[HSE06 hybrid DFT] 3C-SiC, nickel at the silicon position (Ni(Si)), 3C polytype, charge 0, spin 1, about Cs symmetry, nucleus: C with 3 Si at 1.86 to 1.89 Å and 1 Ni at 1.95 Å, 1.95 Å from the atom with the most spin: ¹³C Fermi contact term a = 20.2 MHz, ¹³C anisotropic hyperfine parameter b (A∥ = a + 2b) = 7.75 MHz, net spin within the atom's Voronoi cell = 0.158 electrons, integrated s spin density inside the atomic PAW sphere = 0.008 electrons, net p-electron spin within the atom's projector augmented-wave sphere = 0.077 electrons
[r2SCAN meta-GGA] sphalerite-structure ZnO:Mn (25 at.% of cations), no applied stress, one SQS realization with cell contents Zn36Mn12O48 (remark: not checked against measurements; an electronic state is unsure; a structure has almost no gap, so the k-mesh may be too coarse): energy relative to the wurtzite-type (B4) structure = 16.9 meV per formula unit
[ωB97M-V//ωB97X-D3(BJ)] the gas-phase ligand exchange IrH2F4 + BH3 → IrH3F3 + BH2F (remark: not checked against measurements; a species has a lower, rearranged form; strong spin-orbit coupling is left out; a species is a high-lying quartet, not what would really form): enthalpy change from reactants to products at 298 K = -79.9 kJ/mol, ΔG of reaction at 100 °C and 1 bar = -88.3 kJ/mol, ΔG of reaction at 200 °C and 1 bar = -90.2 kJ/mol, ΔG of reaction at 300 °C and 1 bar = -91.9 kJ/mol, ΔG of reaction at 400 °C and 1 bar = -93.6 kJ/mol
[HSE06-D3(BJ)//r2SCAN+rVV10] amorphous Si3N4 with 4.3 NH2 and 4.3 NH per nm², etch step (*N)Si(OH)3 + H2O(g) + H2O(g) → *NH + H2O(g) + Si(OH)4(g) (H2O breaking the last Si-N back bond, with a second H2O as the proton's relay; once the site has reacted with 2 H2O), at the Si that starts bonded to O at 1.62, O at 1.64, O at 1.64 and N at 1.75 Å, whose 1.75 Å bond breaks, 1.16 nm² cell (remark: not checked against measurements; its edge-sharing tetrahedra may be unusually reactive; one patch of a glass that a learned potential made; one site of one small amorphous model; the surface is metastable, as it has a lower form): ΣE(isolated products) − ΣE(isolated reactants) = 0.16 eV, energy of reaction from infinitely separated reactants to surface-bound products prior to desorption = -1.60 eV, total desorption energy of the two gaseous products = 1.76 eV
[HSE06 hybrid DFT] GaN, complex formed by a nitrogen-site vacancy and zinc at the gallium position (V(N)–Zn(Ga)), charge +1, spin 1/2, about Cs symmetry, nucleus: Ga with 3 N at 1.89 Å, 3.51 Å from the atom with the most spin (remark: this charge is never the stable one; the isotropic part lacks core polarization): A_iso(⁶⁹Ga) = 23.5 MHz, ⁶⁹Ga anisotropic hyperfine parameter b (A∥ = a + 2b) = 24.6 MHz
[r2SCAN meta-GGA] amorphous InGaO_x (In/Ga = 2/1), O atom (bonded to 2 In and 1 Ga; 3.25 Å from the defect) at an O vacancy (charge +2; the missing O was bonded to 3 In; nearest metals In at 2.3 Å, In at 2.6 Å, Ga at 2.9 Å, In at 3.3 Å and Ga at 3.4 Å) (remark: not checked against measurements; a learned potential made the glass; without the cell's charged background, about 0.2 eV higher per unit of positive charge; with the core hole its sign may differ): initial-state contribution to the O 1s binding energy shift from the average over O atoms in the defect-free film = -0.39 eV, initial-state O 1s core-level binding energy shift relative to the same atom in the defect-free structure = 0.02 eV
[ωB97X-D3(BJ)] the reactant complex of the gas-phase protolysis TaF5 + CH3C(O)OH → Ta(CH3C(O)O)F4 + HF, singlet: H-F internuclear distance for the bond formed in going from reactants to products = 1.62 Å, MBO of the H–F bond that forms in the reaction = 0.10
[optB88-vdW//rev-vdW-DF2] the reaction Ni(tmeda)Cl2* + AlI3* → Ni(tmeda)Cl* + AlClI3* on Al-terminated Ni2Al3(10-11), tmeda: tetramethylethylenediamine (remark: this method puts whole depositions too far uphill; an adsorbate has partly split): energy of reaction with all species adsorbed separately = -0.06 eV
[r2SCAN meta-GGA] CdTe, tellurium interstitial (Te(i)), total magnetic moment 1 μB for q = +1 and 0 μB for q = 0 (remark: such barriers missed their lab check, and real ones can be far lower): classical electron-capture energy barrier from the crossing of the configuration-coordinate curves, initial charge +1 = 1.32 eV, electron capture barrier from Marcus theory (initial charge state +1) = 0.69 eV, classical hole trapping barrier from configuration-coordinate potential energy curves, defect charge 0 before capture = 0.00 eV, hole capture barrier from Marcus theory (initial charge state 0) = 0.01 eV
[r2SCAN on HSE06 geometries] α-Al2O3 (space group #167), cobalt interstitial defect (Co(i)), charge +2, spin 3/2, about Ci symmetry, nucleus: Al with 6 O at 1.83 to 2.03 Å, 3.69 Å from the atom with the most spin, mean of 2 alike: aluminum-27 nuclear quadrupole coupling eQV_zz/h = 2.56 MHz, net spin within the atom's Voronoi cell = 0.003 electrons
[HSE06 hybrid DFT] monoclinic HfO2, complex formed by a copper interstitial defect and indium at the hafnium position (Cu(i)–In(Hf)), charge +1, spin 1/2, about C1 symmetry, nucleus: O with 1 Cu at 1.91 Å and 3 Hf at 2.13 to 2.20 Å, 1.91 Å from the atom with the most spin: isotropic hyperfine interaction with the oxygen-17 nucleus = -32.2 MHz, anisotropic part b of the ¹⁷O hyperfine interaction (A∥ = a_iso + 2b) = -15.9 MHz, nuclear quadrupole coupling constant of ¹⁷O = -3.03 MHz, ηQ = 0.53, net spin within the atom's Voronoi cell = 0.086 electrons, integrated s spin density inside the atomic PAW sphere = 0.004 electrons
[rev-vdW-DF2] Ni(CO)4 on the Si-terminated (111) surface of NiSi2 precovered with 7.8 Cl/nm², surface cell area 1.15 nm²: length of the Ni–C bond in the adsorbed state = 1.81 Å, length of the C–O bond in the adsorbed state = 1.15 Å